A C atom (in CO; bonded to O, and to Ru of the surface) of the adsorbed product of the step Ru(dmbd)(CO)3 → Ru(dmbd)(CO)2* + CO* (dmbd = 2,3-dimethylbutadiene) on O(2×2)/Ru(0001) surface with hcp-site O at 1/4 ML coverage (coverage 0.99 per nm²) was studied in r2SCAN on r2SCAN+rVV10 geometries (remark: the product may have lower forms), where its Bader atomic charge q(C) in the electronic ground state equals 0.94 e, its Bader charge on C in the core-hole state, including the charge of the hole equals 0.26 e and its ΔN_Bader of the adsorbate (core-hole state minus ground state, overestimates charge transfer) equals 1.11.
A C atom (bonded to 3 H and In, and to Mo of the surface) of intact adsorbed InMe3 on bare Mo(110) slab (coverage 0.89 per nm²) was studied in r2SCAN on r2SCAN+rVV10 geometries (remark: partly dissociated, with a bond stretched by over 18%; at best metastable, as a reacted form is lower), where its Bader atomic charge q(C) in the electronic ground state equals -0.49 e, its Bader charge on C in the core-hole state, including the charge of the hole equals -1.25 e and its ΔN_Bader of the adsorbate (core-hole state minus ground state, overestimates charge transfer) equals 0.64.
A C atom (in C3H9GeO3; bonded to 3 H and O; one of 3 alike) of reacted Ge(OMe)4 (split into C3H9GeO3 (on Cu) and CH3O (on Cu)) on bare Cu(111) slab (coverage 1.14 per nm²) was studied in r2SCAN on r2SCAN+rVV10 geometries (remark: other products may be lower; the hole is probably overscreened in this small cell; a charge-transfer final state, so the main line may lie higher), where its Bader charge on C in the core-hole state, including the charge of the hole equals -0.58 e and its ΔN_Bader of the adsorbate (core-hole state minus ground state, overestimates charge transfer) equals 0.56.
Within r2SCAN on r2SCAN+rVV10 geometries, a C atom (in C8H21HfN2O; bonded to 2 H, N and C; one of 4 alike) of the adsorbed product of the step O-Hf(NEt2)3* + H2O → O-Hf(NEt2)2(OH)* + HNEt2 (earlier: Hf(NEt2)4 binds at O-H and loses NEt2 as HNEt2) on OH-terminated m-HfO2(-111) (terminal OH: 2.3 nm⁻², bridging OH: 2.3 nm⁻²) (coverage 0.76 per nm²) (remark: the product may have lower forms) is found to have a Bader atomic charge q(C) in the electronic ground state of 0.43 e, a Bader charge on C in the core-hole state, including the charge of the hole of -0.72 e, a ΔN_Bader of the adsorbate (core-hole state minus ground state, overestimates charge transfer) of 0.14 and a max–min spread in initial-state C 1s chemical shifts among like atoms of 0.39 eV.
A C atom (in C4H13MoN2; bonded to 3 H and N; 1.8 Å above the adsorbate-free surface's top heavy atom; one of 2 alike) of the adsorbed product of the step O-Mo(NMe2)3* → O-MoH(NMe2)2* + MeN=CH2 (earlier: Mo(NMe2)4 binds at O-H and loses NMe2 as HNMe2) on SiO2(101) (α-cristobalite, single SiOH: 4.9 nm⁻²) (coverage 0.61 per nm²) was studied in r2SCAN on r2SCAN+rVV10 geometries (remark: not fully relaxed in its magnetic state; the product may have lower forms), where its Bader atomic charge q(C) in the electronic ground state equals 0.36 e, its Bader charge on C in the core-hole state, including the charge of the hole equals -0.77 e, its ΔN_Bader of the adsorbate (core-hole state minus ground state, overestimates charge transfer) equals 0.12 and its max–min spread in initial-state C 1s chemical shifts among like atoms equals 0.29 eV.
A C atom (bonded to 3 H and C; C-C 1.52 Å) of intact adsorbed acetylacetone (enol) on bare, unpassivated (001) surface of the C54 polymorph of TiSi2 (coverage 0.64 per nm²) was studied in r2SCAN on r2SCAN+rVV10 geometries (remark: the thin slab distorts; the surface is metastable, as it has a lower form), where its Bader atomic charge q(C) in the electronic ground state equals -0.01 e, its Bader charge on C in the core-hole state, including the charge of the hole equals -1.14 e and its ΔN_Bader of the adsorbate (core-hole state minus ground state, overestimates charge transfer) equals 0.43.
Within r2SCAN on r2SCAN+rVV10 geometries, a C atom (bonded to 2 H, N and C; one of 6 alike) of gaseous (tert-butylimido)tris(diethylamido)niobium (Nb(NtBu)(NEt2)3) (isolated molecule) is found to have a Bader atomic charge q(C) in the electronic ground state of 0.45 e, a Bader charge on C in the core-hole state, including the charge of the hole of -0.71 e and a max–min spread in initial-state C 1s chemical shifts among like atoms of 0.48 eV.
A C atom (in C3H9Si; bonded to 3 H and Si; one of 3 alike) of reacted SiMe3Cl (split into C3H9Si (on O) and Cl (on In)) on amorphous InGaZnO4 with 6.9 OH groups/nm² (coverage 0.86 per nm²) was studied in r2SCAN on r2SCAN+rVV10 geometries (remark: one small patch, and a learned potential made the glass; the surface is metastable, as it has a lower form; other products may be lower), where its Bader atomic charge q(C) in the electronic ground state equals -0.72 e, its Bader charge on C in the core-hole state, including the charge of the hole equals -1.40 e, its ΔN_Bader of the adsorbate (core-hole state minus ground state, overestimates charge transfer) equals 0.11 and its max–min spread in initial-state C 1s chemical shifts among like atoms equals 0.19 eV.
Within r2SCAN on r2SCAN+rVV10 geometries, a C atom (in C6H18N3Zr; bonded to 3 H and N; one of 6 alike) of the adsorbed product of the step O-H* + Zr(NMe2)4 → O-Zr(NMe2)3* + HNMe2 on hydroxylated wurtzite ZnO(0001), with 5.6 bridging OH per nm² (coverage 0.92 per nm²) (remark: the slab has an unscreened polarization field; the product may have lower forms) is found to have a Bader atomic charge q(C) in the electronic ground state of 0.29 e, a Bader charge on C in the core-hole state, including the charge of the hole of -0.79 e, a ΔN_Bader of the adsorbate (core-hole state minus ground state, overestimates charge transfer) of 0.15 and a max–min spread in initial-state C 1s chemical shifts among like atoms of 0.41 eV.
Within r2SCAN on r2SCAN+rVV10 geometries, a C atom (in C3H7Cl2Si; bonded to 2 H and 2 C) of the adsorbed product of the step N-H* + Si(nPr)Cl3 → N-Si(nPr)Cl2* + HCl on β-Si3N4(0001) slab terminated by 6.0 NH2 and 6.0 NH per square nanometer of surface (coverage 0.67 per nm²) (remark: the product may have lower forms) is found to have a Bader atomic charge q(C) in the electronic ground state of 0.03 e, a Bader charge on C in the core-hole state, including the charge of the hole of -1.10 e and a ΔN_Bader of the adsorbate (core-hole state minus ground state, overestimates charge transfer) of 0.09.
Within r2SCAN meta-GGA, carbon replacing phosphorus at the intrinsic stacking fault on the (111) plane in GaP (space group F-43m) (charge -1) is found to have a QTAIM charge of C in the site adjacent to the fault plane of -1.46 e, a nearest-neighbor distance of C on the site nearest the fault plane of 2.031 angstrom, a Bader charge of C far from the fault of -1.46 e and a distance between C and its closest neighboring atom, far from the fault of 2.03 angstrom.
A C atom (in C2H5; bonded to 3 H and C) of reacted C2H4 (turned into C2H5 (with H from the slab, on Si)) on fully H-covered Si(111) (one terminal H per top Si) (coverage 0.87 per nm²) was studied in r2SCAN on r2SCAN+rVV10 geometries (remark: other products may be lower), where its Bader atomic charge q(C) in the electronic ground state equals 0.00 e, its Bader charge on C in the core-hole state, including the charge of the hole equals -1.12 e and its ΔN_Bader of the adsorbate (core-hole state minus ground state, overestimates charge transfer) equals 0.19.
Within r2SCAN on r2SCAN+rVV10 geometries, a C atom (bonded to H, 2 C and Ru, and to Ru of the surface) of intact adsorbed Ru(EtCp)2 on clean (110) surface of RuAl (coverage 1.00 per nm²) (remark: partly dissociated, with a bond stretched by over 18%; at best metastable, as a reacted form is lower) is found to have a Bader atomic charge q(C) in the electronic ground state of -0.23 e, a Bader charge on C in the core-hole state, including the charge of the hole of -1.19 e and a ΔN_Bader of the adsorbate (core-hole state minus ground state, overestimates charge transfer) of 0.83.
Within r2SCAN on r2SCAN+rVV10 geometries, a C atom (in C8H10O2Ru; bonded to 3 C and Ru; one of 2 alike) of the adsorbed product of the step Ru(dmbd)(CO)3 → Ru(dmbd)(CO)2* + CO* (dmbd = 2,3-dimethylbutadiene) on bare Co(0001) slab (coverage 1.19 per nm²) (remark: the product may have lower forms; a charge-transfer final state, so the main line may lie higher) is found to have a Bader charge on C in the core-hole state, including the charge of the hole of -1.21 e and a ΔN_Bader of the adsorbate (core-hole state minus ground state, overestimates charge transfer) of 0.88.
A C atom (bonded to H, 2 C and Sc; C-C 1.41 to 1.42 Å, C-Sc 2.50 Å; one of 6 alike) of gaseous tris(methylcyclopentadienyl)scandium (Sc(MeCp)3) (isolated molecule) was studied in r2SCAN on r2SCAN+rVV10 geometries, where its Bader atomic charge q(C) in the electronic ground state equals -0.17 e, its Bader charge on C in the core-hole state, including the charge of the hole equals -1.29 e and its max–min spread in initial-state C 1s chemical shifts among like atoms equals 0.09 eV.
A C atom (bonded to 3 H and Al; one of 2 alike) of intact adsorbed AlMe3 on clean (110) surface of NiAl (coverage 1.08 per nm²) was studied in r2SCAN on r2SCAN+rVV10 geometries, where its Bader atomic charge q(C) in the electronic ground state equals -0.71 e, its Bader charge on C in the core-hole state, including the charge of the hole equals -1.34 e and its ΔN_Bader of the adsorbate (core-hole state minus ground state, overestimates charge transfer) equals 0.44.
A C atom (in C13H17HfO; bonded to H, 2 C and Hf; C-C 1.45 to 1.46 Å, C-Hf 2.49 Å) of the adsorbed product of the step O-H* + Hf(MeCp)2Me(OMe) → O-Hf(MeCp)2(OMe)* + CH4 on hydroxylated α-Al2O3(0001) surface with 15.3 bridging OH groups per nm² (coverage 0.73 per nm²) was studied in r2SCAN on r2SCAN+rVV10 geometries (remark: the product may have lower forms), where its Bader atomic charge q(C) in the electronic ground state equals -0.34 e, its Bader charge on C in the core-hole state, including the charge of the hole equals -1.28 e and its ΔN_Bader of the adsorbate (core-hole state minus ground state, overestimates charge transfer) equals 0.13.
Within r2SCAN on r2SCAN+rVV10 geometries, a C atom (in CH3In; bonded to 3 H and In) of reacted InMe3 (split into CH3In (on Ge) and 2 × CH3 (on Si)) on Si0.5Ge0.5(100)(2×1) surface with one hydrogen atom bonded to each end of every dimer (coverage 0.82 per nm²) (remark: one random arrangement of the alloy; other products may be lower) is found to have a Bader atomic charge q(C) in the electronic ground state of -0.36 e, a Bader charge on C in the core-hole state, including the charge of the hole of -1.19 e and a ΔN_Bader of the adsorbate (core-hole state minus ground state, overestimates charge transfer) of 0.52.
A C atom (bonded to 3 H and N; one of 4 alike) of intact adsorbed SiH2(NMe2)2 on uncovered (111) face of CoSi2 with a terminal silicon–cobalt–silicon trilayer (coverage 0.91 per nm²) was studied in r2SCAN on r2SCAN+rVV10 geometries (remark: partly dissociated, with a bond stretched by over 18%), where its Bader atomic charge q(C) in the electronic ground state equals 0.29 e, its Bader charge on C in the core-hole state, including the charge of the hole equals -0.81 e and its ΔN_Bader of the adsorbate (core-hole state minus ground state, overestimates charge transfer) equals 0.44.
Within r2SCAN on r2SCAN+rVV10 geometries, a C atom (bonded to 3 H and N; one of 2 alike) of gaseous (3-dimethylaminopropyl)dimethylindium (InMe2(dmp)) (isolated molecule) is found to have a Bader atomic charge q(C) in the electronic ground state of 0.35 e and a Bader charge on C in the core-hole state, including the charge of the hole of -0.79 e.
Within r2SCAN on r2SCAN+rVV10 geometries, a C atom (in C3H9Si; bonded to 3 H and Si; C-Si 1.92 Å) of reacted SiMe3Cl (split into C3H9Si (on Ta) and Cl (on Ta)) on clean c-TaN(100) with a distorted structure (coverage 0.65 per nm²) (remark: the thin slab distorts; the surface is metastable, as it has a lower form; other products may be lower) is found to have a Bader atomic charge q(C) in the electronic ground state of -0.65 e, a Bader charge on C in the core-hole state, including the charge of the hole of -1.38 e and a ΔN_Bader of the adsorbate (core-hole state minus ground state, overestimates charge transfer) of 0.46.
Within r2SCAN meta-GGA, the C–N complex (C(O)–N(O)) in HfZrO4 (space group Pc) (polar orthorhombic phase, Hf and Zr in alternate (001) planes, charge +1, on the O site with 2 Hf at 2.12 to 2.24 Å and 2 Zr at 2.15 to 2.26 Å and the O site with 2 Hf at 2.13 to 2.25 Å and 2 Zr at 2.13 to 2.26 Å, atom: C with 1 N at 1.32 Å, 2 Zr at 2.20 to 2.23 Å and 2 Hf at 2.52 to 2.88 Å, part of the defect) is found to have a ground-state q_Bader(C) of -0.14 e.
Within r2SCAN on r2SCAN+rVV10 geometries, a C atom (bonded to H and 2 O, and to Si of the surface) of intact adsorbed HCOOH on clean NiSi(010) slab (Miller indices referred to the Pnma cell with b shortest) (coverage 0.89 per nm²) (remark: the thin slab distorts; the surface is metastable, as it has a lower form) is found to have a Bader atomic charge q(C) in the electronic ground state of 0.46 e, a Bader charge on C in the core-hole state, including the charge of the hole of -0.23 e and a ΔN_Bader of the adsorbate (core-hole state minus ground state, overestimates charge transfer) of 0.50.
A C atom (bonded to 2 C and O, and to Al of the surface) of intact adsorbed acetylacetone (enol) on bare Al(111) slab (coverage 0.91 per nm²) was studied in r2SCAN on r2SCAN+rVV10 geometries, where its Bader atomic charge q(C) in the electronic ground state equals -0.19 e, its Bader charge on C in the core-hole state, including the charge of the hole equals -0.83 e and its ΔN_Bader of the adsorbate (core-hole state minus ground state, overestimates charge transfer) equals 0.51.
A C atom (in CH3; bonded to 3 H, and to 2 Rh of the surface) of reacted GaMe3 (split into CH3Ga (on Rh) and 2 × CH3 (on Rh)) on bare Rh(111) (coverage 1.01 per nm²) was studied in r2SCAN on r2SCAN+rVV10 geometries (remark: other products may be lower), where its Bader atomic charge q(C) in the electronic ground state equals -0.25 e, its Bader charge on C in the core-hole state, including the charge of the hole equals -1.10 e and its ΔN_Bader of the adsorbate (core-hole state minus ground state, overestimates charge transfer) equals 0.78.